Computed values

Crystal & Symmetry & Method & Remark & Magnetization M [Bohr magnetons per atom] \\
\hline
Ce$_{2}$B$_{3}$C$_{5}$ & Amm2 & r²SCAN & - & 0.00 \\
Ba$_{5}$SiO$_{4}$Cl$_{6}$ & C2/c & r²SCAN+rVV10 & - & 0.00 \\
NbVF6 & P-31c & GGA-PBE & - & 0.50 \\
Fe$_{4}$Co$_{2}$NiIr & P4/mmm & r²SCAN & - & 2.21 \\
Na$_{4}$O(O$_{2}$) & Pmna & GGA-PBE & - & 0.00 \\
CoNbF$_{6}$ & P$\bar{1}$ & r²SCAN+U & the magnetic order is undecided & 0.00 \\
TiCoBe$_{2}$ & F$\bar{4}$3m & r²SCAN & - & 0.00 \\
YCo2B6 & Cmmm & GGA-PBE & - & 0.06 \\
NaAuS & Fddd & r²SCAN+rVV10 & - & 0.00 \\
Pd3CuSn8 & Pm-3m & r²SCAN & - & 0.00 \\
PtIrO$_{4}$ & P2/m & r²SCAN & - & 0.00 \\
K$_{2}$MnF$_{4}$ & I4/mmm & r²SCAN+U & - & 0.00 \\
NaCu$_{3}$Se$_{2}$ & R3m & HSE & - & 0.00 \\
AgBaSeF & P4/nmm & r²SCAN+rVV10 & - & 0.00 \\
La$_{2}$Os$_{2}$Be$_{2}$I & I4/mmm & r²SCAN+rVV10 & - & 0.00 \\
SrCaAg$_{2}$P$_{2}$ & Pnnm & HSE & - & 0.00 \\
GdRh$_{2}$S & P4mm & r²SCAN & - & 1.77 \\
BeCrO$_{4}$ & Cc & r²SCAN+U & - & 0.00 \\
KEuO$_{2}$ & I$\bar{4}$2d & GGA-PBE & - & 1.50 \\
TiSnF$_{8}$ & Pc & r²SCAN+rVV10 & - & 0.00 \\
HeZnTe & F$\bar{4}$3m & HSEsol & - & 0.00 \\
SrSiF$_{6}$ & Fm$\bar{3}$m & r²SCAN0 & - & 0.00 \\
CoRuCl$_{6}$ & C2 & r²SCAN+U & the magnetic order is undecided & 0.12 \\
Mn$_{3}$FeGaS$_{6}$ & C2 & r²SCAN & - & 0.00 \\
NaTlI$_{2}$ & I4/mcm & r²SCAN+rVV10 & - & 0.00 \\
TaRe$_{3}$Al$_{4}$ & P4mm & r²SCAN & - & 0.00 \\
Sc6WGe & Amm2 & r²SCAN & - & 0.00 \\
K$_{2}$CuCrF$_{6}$ & Fm$\bar{3}$m & r²SCAN+rVV10 & - & 0.00 \\
TiS & P$\bar{6}$m2 & GGA-PBE & - & 0.00 \\
NdScSe$_{3}$ & Pnma & GGA-PBE & 4f moments left out & 0.00 \\
Rb2Tl2Se5 & C2/c & r²SCAN+rVV10 & - & 0.00 \\
GdOF & Cmcm & r²SCAN & - & 0.00 \\